According to r²SCAN, a Ni4AgAl5(110) slab (P4/mmm) (8.1 Å film) has an average nearest-neighbor distance of 2.460 Å, a slab thickness between the outermost nuclei of 6.273 Å and a shortest interatomic distance d_min of 2.367 Å.
At the r2SCAN+rVV10 level, a MgPtGa3(100) slab (I4mm) (7.6 Å film) shows a work function of 3.9 eV.
According to GGA-PBEsol, a Zn_Cu center in CuAlSe2 (P4_2/m) (1 in 8) has a net spin magnetisation per cell of 0.996 Bohr magnetons and a maximum site-projected spin moment of 0.213 Bohr magnetons.
According to r²SCAN, the (100) surface of La4CoTe2 (I4/mmm) (7.3 Å film) has a γ_surf of 0.6 J/m2.
At the GGA-PBEsol level, an Al_Ga center in Ti3Ga2O (P4_132) (1 in 8) shows a ΔE_sub of 0.1 eV.
At the MACE-MPA-0+D3(BJ) (machine-learned potential) level, Ga5NPAs3 (Imm2) shows an E_form of -0.3 eV per atom.
At the r²SCAN level, a neutral N_P center in In2Al2N3P (Pm) (32-atom cell) shows a density of states within about 0.4 eV of the Fermi energy of 0.049 states/eV per atom.
At the HSE level, Cs2TaCl4I2 (I4/mmm) shows an atomic volume of 37 Å^3/atom.
According to r²SCAN, a Ga_Si center (site 1 of 2) in keatite (SiO2) (1 in 12) has a ΔE_sub of 6.0 eV.
At the r²SCAN level, the (010) surface of MoPd2Ge3 (Pmc21) (9.3 Å film) shows a density of states within about 0.2 eV of the Fermi energy of 0.589 states/eV per atom.
At the r2SCAN+D3(BJ) level, a neutral Au_Pt center in Ba6Pt2Au (P-31m) (27-atom cell) shows a density of states within about 0.4 eV of the Fermi energy of 0.711 states/eV per atom.
According to HSE, a Ru2ZnAl3(101) slab (P4/mmm) (8.7 Å film) (remark: doubtful: it includes the strain energy of another functional's geometry) has a γ_surf of 2.4 J/m2.
According to DFT-LDA, a neutral Mo_Ge center (site 3 of 3) in ordered MoGe0.75Si1.25 (P4mm) (48-atom cell) has a density of states within about 0.4 eV of the Fermi energy of 0.256 states/eV per atom.
According to r2SCAN+D3(BJ), Si substituting for As in FrRb2Ag3As2 (R-3m) (1 in 8) has a ΔE_sub of 2.3 eV.
According to GGA-PBEsol, a Te_S center (site 2 of 6) in MgCd5S6 (P3m1) (1 in 18) has a ΔE_sub of 0.8 eV.
According to r²SCAN, the (001) surface of Au2Ag (I4/mmm) (6.1 Å film) has a calculated band gap of 0.0 eV.
At the HISS level, SrMoN3 (P1) shows a calculated widest band gap in the vicinity of the Fermi level of 1.812 eV and a calculated occupied-unoccupied gap of 1.812 eV.
At the r²SCAN level, a neutral V_H center in CsB3H3 (Fm-3m) (28-atom cell) shows a net spin magnetisation per cell of 0.999 Bohr magnetons.
At the HSE level, an As_Se center in AgCd2GaSe4 (I-42m) (1 in 16) shows a calculated occupied-unoccupied gap of 0.536 eV, a net spin magnetisation per cell of 1 Bohr magnetons and a maximum site-projected spin moment of 0.303 Bohr magnetons.
At the r²SCAN level, a Sc_Hf center (8-fold site) in Hf5Sn3 (P6_3/mcm) (1 in 20) shows a ΔE_sub of -0.4 eV.
At the GGA-PBEsol level, the (001) surface of Au3CuIn (P21/c) (8.3 Å film) shows an average nearest-neighbor distance of 2.641 Å, a slab thickness between the outermost nuclei of 7.119 Å and a shortest interatomic distance d_min of 2.546 Å.
According to HSE, an In_Cu center (site 1 of 2) in luzonite (Cu3AsS4) (1 in 12) (remark: doubtful: the run may have ended in a false, metastable or unconverged electronic or spin state) has a density of states within about 0.4 eV of the Fermi energy of 0.151 states/eV per atom.
According to PET-MAD-S 1.6 (machine-learned potential), Sc3Sn (Pm-3m) has an atomic volume of 23 Å^3/atom.
According to r²SCAN, the (11-20) surface of MgLaAu2Zn2 (P-3m1) (8.9 Å film) has a density of states within about 0.2 eV of the Fermi energy of 0.543 states/eV per atom.